Computed values

When Ti₅Si₃ (pentatitanium trisilicide) (No. 193) is calculated with PBEsol + defect scattering theory (remark: not checked against measurements; only the initial slope, as a whole at.% may add far less), the residual resistivity per at.% of excess Ti (dilute limit, with Ti on Si's site as the compensating defect) is 86.5 μΩ cm and the residual resistivity per at.% of excess Si (dilute limit, with interstitial Si as the compensating defect) is 72.0 μΩ cm.